Simulation summary

With r²SCAN, we obtain for Ag₂ZrSe₃ [P31m, trigonal] a net spin moment of 0.00 Bohr magnetons per atom.
Calculations on Co₄Fe₅Ge₃O₁₆ [C2, monoclinic] with r²SCAN yield a heat of formation of -1.53 eV atom⁻¹.
Calculations on Mn₂PI [P3̄m1, trigonal] with r²SCAN+rVV10 yield a ρ of 5.04 g/cc, an energy above the lowest-energy combination of other phases of 46 meV atom⁻¹ and an atomisation energy per atom of 3.61 eV atom⁻¹.
Calculations on TlRe₃Te₄Cl₂ [P1̄, triclinic] with HSE yield a calculated min. direct gap of 1.70 eV.
Calculations on SbNS₂F₆ [C2/m, monoclinic] with r²SCAN+D4 yield a heat of formation of -1.63 eV atom⁻¹.
Calculations on NaNi3O6 [Cm] with r²SCAN yield a ρ of 4.25 g/cc, an energy above the lowest-energy combination of other phases of 21 meV atom⁻¹, an atomisation energy per atom of 4.36 eV atom⁻¹ and an electronic DOS g(EF) of 0.46 per eV per atom.
Measurements on Na4SnS4 (P-421c) find a density of 2.64 g/cm³ (tetragonal, experimental density). Calculations on Na4SnS4 [P-421c] with r²SCAN yield a ρ of 2.64 g/cc, an energy above the lowest-energy combination of other phases of -32 meV atom⁻¹ and an atomisation energy per atom of 3.30 eV atom⁻¹.
Calculations on CoCrO(PO₄) [C2/c, monoclinic] with a study of an altermagnet's splitting in HSE06 (with r²SCAN's k-mesh correction) (remark: from a coarse k-mesh) yield an average altermagnetic splitting ⟨ΔE⟩ from HSE06 of 0.100 eV.
Experimentally, Mn3GaN (Pm-3m) has an ordered moment of 2.34 μB (cubic, for Mn, 4.2 K). Calculations on manganese gallium nitride [Pm3̄m, cubic] with r²SCAN yield a maximum on-site magnetic moment of 3.15 μ_B, a magnetisation μ0M of 0.64 T, a magnitude of the spin polarisation of the Fermi-level density of states of 14 % and a FM stabilisation energy against the most favourable competing order of -109 meV per magnetic atom.
Calculations on YFeBr [P3̄m1, trigonal] with r²SCAN+rVV10 (remark: the magnetic order is undecided) yield a net spin moment of 0.39 Bohr magnetons per atom.
With r²SCAN, we obtain for K₂Mg₅AlPb₂ [I4/mmm, tetragonal] an atomic volume of 28.6 Å³/atom.
Calculations on BaPtH₆ [R3̄m, rhombohedral] with HSE yield a calculated min. direct gap of 4.17 eV.